Simulation summary

| Formula | Case | Method | Remark | Result |
|---|---|---|---|---|
| the reaction SiFI2* → SiFI* + I* on Si-terminated Mo3Si(110) | - | harmonic transition-state theory on optB88-vdW//rev-vdW-DF2 | the same calculation in rev-vdW-DF2 missed its lab check on barriers | log10 of the forward rate constant in s⁻¹ at 200 °C 10.3; log10 of the forward rate constant in s⁻¹ at 300 °C 10.7; log10 of the forward rate constant in s⁻¹ at 400 °C 11.0; log10 of the site-normalized backward rate constant in s⁻¹ at unit coverages, 300 °C 11.9 |
| the reaction Ti(CH3CH(CH3)O)N* + H* → TiN* + CH3CH(CH3)OH* on N/Ti-terminated TiN(100) | - | harmonic transition-state theory on r2SCAN+rVV10//rev-vdW-DF2 | the same calculation in rev-vdW-DF2 missed its lab check on barriers; the saddle is only one stage's, and another may be higher; DFT didn't follow the whole path | log₁₀(k1/s⁻¹), forward step, per site with θ = 1 for each adsorbed reactant, T = 200 °C -11.3; log₁₀(k1/s⁻¹), forward step, per site with θ = 1 for each adsorbed reactant, T = 300 °C -6.8; log₁₀(k1/s⁻¹), forward step, per site with θ = 1 for each adsorbed reactant, T = 400 °C -3.7; log10 of the site-normalized backward rate constant in s⁻¹ at unit coverages, 300 °C 9.5 |
| dissociative ionization of gas-phase CI₂ by electron impact to give CI⁺ + I + 2e⁻ | - | B2GP-PLYP-D3(BJ)//ωB97X-D3(BJ) | this method's mean absolute error is over its lab check's limit | Eth (thermochemical, 0 K) 10.55 eV |
| atomic Cl adsorbed on Al/Ni-terminated NiAl(110) precovered with 6.4 CH per nm² | 0.94 nm² cell | rev-vdW-DF2 | the surface itself rearranges; the layer has a lower arrangement that the search missed | closest Cl(ads)–Al(surf) contact 2.17 Å |